Simulation summary

1. missing oxygen atom with 2 added hydrogen atoms near the interface of o-Hf0.5Zr0.5O2(100) on a-SiO2, 0.7 Å into the orthorhombic Hf0.5Zr0.5O2 from interface 1: HISS (remark: one site in one model; a lower state of another sort isn't counted; not checked against measurements) binding energy (positive if bound) relative to 2 free H atoms (charge +2 before and after) 5.29 eV
2. V_N–2H complex near the interface of SiO2 on the polar GaN faces, 1.3 Å into the GaN from interface 1, the Ga face, (0001), of GaN against SiO2: HISS (remark: one site in one model; the defect moves or rebonds away from this site; includes a wider rearrangement of the stack; an unsure charge correction; the passivant doesn't stay bonded at the defect; its depth differs with its charge; not checked against measurements) binding energy (positive if bound) relative to 2 free H atoms (charge +3 before and after) 4.05 eV, binding energy (positive if bound) relative to 2 free H atoms (charge +2 before and after) 4.65 eV, binding energy (positive if bound) relative to 2 free H atoms (Fermi level at the VBM of GaN) 7.45 eV, binding energy (positive if bound) relative to 2 free H atoms (Fermi level at mid-gap of GaN) 4.67 eV
3. complex of one oxygen vacancy and 2 hydrogen atoms near the interface of amorphous Al2O3 with the β-Ga2O3(-201) substrate, 3.3 Å into the β-Ga2O3 from interface 1: HISS (remark: one site in one model; the passivant doesn't stay bonded at the defect; not checked against measurements) binding energy (positive if bound) relative to 2 free H atoms (Fermi level at the VBM of β-Ga2O3) 10.64 eV
4. N vacancy with 2 H atoms added near the interface between Al2O3 and Al0.25Ga0.75N(0001), 1.5 Å into the Al0.25Ga0.75N from interface 1, the Ga face, (0001), of Al0.25Ga0.75N against Al2O3: r2SCAN meta-GGA (remark: one site in one model; the defect moves or rebonds away from this site; includes a wider rearrangement of the stack; an unsure charge correction; its depth differs with its charge; not checked against measurements) binding energy (positive if bound) relative to 2 free H atoms (charge +2 before and after) 3.58 eV